DFT (r2SCAN) gives Ga replacing Si (site 4 of 6) in Si2CGe in No. 8 (5.56% Ga) an a-axis lattice constant of 12.93 Å, a unit-cell edge length b of 3.435 Å, a lattice parameter c of 8.530 Å, an average bond length at the dopant site (2 nearest neighbors) of 2.119 Å and a volume change per atom of 0.213 %. PET-OMat-S (machine-learned potential) predicts that Ba5SnS6 in C2/m has a lowest zone-center optical phonon frequency (negative if imaginary) of -46.31 cm-1. hybrid DFT (HSE06) predicts that a neutral Sr vacancy defect (site 1 of 2) in Sr3HfNb2O9 in No. 123 (30-atom cell, from the pure elements) (remark: doubtful: it includes the strain energy of another functional's geometry) has an energy of formation of 1.90 eV. r²SCAN+SOC gives NbMoNi2Al4 in No. 115 a near-Fermi-level density of states (DOS, window half-width ≈ 0.4 eV) of 0.818 states/eV per atom.